First-principles data

PET-OMAD-S+D3(BJ) (machine-learned potential) run on AlGa2BiN4 in Pm, no. 6 finished: V/N = 13 A^3/atom
PBE+U run on FeRb5O4 in Pmn2_1, no. 31 finished: magnetization M = 0.0 Bohr magnetons per atom
DFT (PBE) run on InBPAs in P3m1, no. 156 finished: electronic DOS in a window of about ±0.2 eV centered on the Fermi energy = 0.060 states/eV per atom
HSE06@PBE run on lanthanum yttriate in P3m1, no. 156 finished: calculated band-gap energy = 5.8 eV